Crystal, Case, Theory, Remark, "Zn 2p3/2 core ionization energy (relative to the vacuum level of the surface with no adsorbate, calibrated using one experimental peak) [eV]"
clean amorphous InGaZnO₄ surface, "surface Zn atom (bonded to 4 O; 1.6 Å below the adsorbate-free surface's top heavy atom) beside intact adsorbed SiH(NMe2)3, coverage 0.86 per nm²", r²SCAN ΔSCF on r²SCAN+rVV10 geometries, "its lab check passed, but had no case like this; one small patch, and a learned potential made the glass; its calibration, in a metal, may not carry over; at best metastable, as a reacted form is lower; a bond of the surface opens", 1027.30
hydroxyl-covered wurtzite-type ZnO(0001) bearing 5.6 bridge-bonded OH groups per square nanometer, "surface Zn atom (bonded to 3 O, and to O of the adsorbate; 1.2 Å below the adsorbate-free surface's top heavy atom) beside the adsorbed product of the step O-ZnEt* + H2O → O-Zn(OH)* + C2H6 (earlier: ZnEt2 binds at O-H and loses Et as C2H6), coverage 0.92 per nm²", r²SCAN ΔSCF on r²SCAN+rVV10 geometries, "its lab check passed, but had no case like this; the slab has an unscreened polarization field; the slab's own field lowers the top's lines by roughly 0.2 eV against the substrate's; its calibration, in a metal, may not carry over; the product may have lower forms", 1024.22